Calculated properties

Task: estimate the r2SCAN+rVV10 result for the beta-magnesium arsenide (20$\bar{2}$1) surface (P$\bar{3}$m1, no. 164).
Answer: surface energy per unit area 0.82 J m⁻²

Task: estimate the r2SCAN+rVV10 result for the pyrite-type zinc diselenide (210) surface.
Answer: surface energy per unit area 0.45 J m⁻²

Q: What does r2SCAN give for the CuRhZr (001) surface (Cmcm, no. 63)?
A: The surface energy per unit area is 1.90 J m⁻².

Q: What does r2SCAN+rVV10 give for the AlSbI$_{6}$ (021) surface (C2/m, no. 12)?
A: The surface energy per unit area is 0.13 J m⁻².

Task: estimate the rev-vdW-DF2 result for the La$_{4}$N$_{3}$ (01$\bar{1}$8) surface (R$\bar{3}$m, no. 166).
Answer: surface energy per unit area 0.80 J m⁻²

Task: estimate the r2SCAN+rVV10 result for the (01-15) surface of In2SnBr6 (R3).
Answer: surface energy per unit area 0.24 J m⁻²

Q: What does r2SCAN give for the Al$_{4}$GeC$_{4}$ (20$\bar{2}$1) surface (P6$_{3}$mc, no. 186) (remark: may be polar)?
A: The surface energy per unit area is 2.02 J m⁻².

Q: What does r2SCAN give for the AlZnPr (31$\bar{2}$) surface (C2/m, no. 12)?
A: The surface energy per unit area is 1.06 J m⁻².

Q: What does r2SCAN give for the (103) surface of UWC2 (Pnma)?
A: The surface energy per unit area is 2.61 J m⁻².

Task: estimate the r2SCAN result for the AlCu$_{3}$ (001) surface (Pmmn, no. 59).
Answer: surface energy per unit area 1.45 J m⁻²

Task: estimate the r2SCAN+rVV10 result for the Bi$_{4}$Sc$_{5}$Se (112) surface (I4/mmm, no. 139).
Answer: surface energy per unit area 0.72 J m⁻²

Q: What does r2SCAN give for the Mg$_{3}$La$_{4}$O$_{9}$ (111) surface (Cc, no. 9) (remark: perhaps lowered by a distortion)?
A: The surface energy per unit area is 0.89 J m⁻².

Task: estimate the r2SCAN result for the (210) surface of ScNi2 (Fd-3m) (no spin).
Answer: surface energy per unit area 2.12 J m⁻²

Q: What does r2SCAN give for the Fe$_{3}$Sc$_{2}$Si (11$\bar{2}$2) surface (P6$_{3}$/mmc, no. 194)?
A: The surface energy per unit area is 2.03 J m⁻².

Task: estimate the r2SCAN result for the IrCr$_{2}$ (211) surface (Fd$\bar{3}$m, no. 227) (non-spin-polarized).
Answer: surface energy per unit area 3.42 J m⁻²

Q: What does r2SCAN+rVV10 give for the PdZr$_{2}$ (001) surface (I4/mcm, no. 140)?
A: The surface energy per unit area is 2.05 J m⁻².